DFT results

ordered AlP0.4Sb0.6(100) slab [Imm2, #44], film thickness 6.2 Å / HSE06 / mean distance to the nearest neighbour 2.469 Å / distance between the film's outermost nuclei 4.991 Å / shortest distance between two atoms 2.327 Å
RhNiCu2 [R-3m], (11-20) surface, 7.7 Å film / r²SCAN / mean distance to the nearest neighbour 2.433 Å / distance between the film's outermost nuclei 6.475 Å / shortest distance between two atoms 2.317 Å
Nb3WMo2(100) slab [Cmmm, #65], film thickness 6.8 Å / r²SCAN / mean distance to the nearest neighbour 2.741 Å / distance between the film's outermost nuclei 4.481 Å / shortest distance between two atoms 2.731 Å
ScPd5Zn4(110) slab [P4/mmm, #123], film thickness 4.5 Å / r²SCAN / mean distance to the nearest neighbour 2.590 Å / distance between the film's outermost nuclei 2.553 Å / shortest distance between two atoms 2.558 Å
Ti2Au(001) slab [I4/mmm, #139], film thickness 16.7 Å / r²SCAN / mean distance to the nearest neighbour 2.821 Å / distance between the film's outermost nuclei 14.87 Å / shortest distance between two atoms 2.809 Å
Zr2Ta3Ir(10-10) slab [P6_3/mmc, #194], film thickness 9.5 Å / r²SCAN / mean distance to the nearest neighbour 2.791 Å / distance between the film's outermost nuclei 7.884 Å / shortest distance between two atoms 2.600 Å
BaAuO2(11-20) slab [P6_3/mmc, #194], film thickness 10.5 Å / r²SCAN / mean distance to the nearest neighbour 2.082 Å / distance between the film's outermost nuclei 8.246 Å / shortest distance between two atoms 1.885 Å
Rb2HfCl6, (10-11) thin film, approx. thickness: 12 Å, orientation: {111} (parent cubic basis), substitution: K for outermost Rb / PBEsol / mean distance to the nearest neighbour 2.618 Å / height between the outermost atoms 8.608 Å
RbCaF3(100) slab [P4/mbm, #127], film thickness 12.5 Å / HSE06 / mean distance to the nearest neighbour 2.335 Å / distance between the film's outermost nuclei 11.53 Å / shortest distance between two atoms 2.138 Å
Rh3NiGa2(11-20) slab [P-3m1, #164], film thickness 8.4 Å / r²SCAN / mean distance to the nearest neighbour 2.522 Å / distance between the film's outermost nuclei 6.460 Å / shortest distance between two atoms 2.501 Å
BaCdAsF(100) slab [P4/nmm, #129], film thickness 10.9 Å / PBEsol / mean distance to the nearest neighbour 2.624 Å / distance between the film's outermost nuclei 9.070 Å / shortest distance between two atoms 2.525 Å
Fe5Co6Al, (001) thin film, approx. thickness: 12 Å, orientation: {110} (parent cubic basis), substitution: Ir for outermost Co / PBEsol / mean distance to the nearest neighbour 2.424 Å / height between the outermost atoms 10.45 Å / distance from a replaced site to the nearest atom of the rest of the film 2.435 Å
MnGe2 [I4/mcm], (100) surface, 11.7 Å film / r²SCAN / mean distance to the nearest neighbour 2.542 Å / distance between the film's outermost nuclei 11.21 Å / shortest distance between two atoms 2.502 Å
PtAgBi2(10-10) slab [P-3m1, #164], film thickness 11.5 Å / r²SCAN / mean distance to the nearest neighbour 2.801 Å / distance between the film's outermost nuclei 10.02 Å / shortest distance between two atoms 2.749 Å
Rb2LaOsO6(110) slab [Fm-3m, #225], film thickness 6.0 Å / r²SCAN / mean distance to the nearest neighbour 2.094 Å / distance between the film's outermost nuclei 5.121 Å / shortest distance between two atoms 1.752 Å
Pt4AuCu(110) slab [P4/mmm, #123], film thickness 5.9 Å / r²SCAN / mean distance to the nearest neighbour 2.675 Å / distance between the film's outermost nuclei 4.331 Å / shortest distance between two atoms 2.586 Å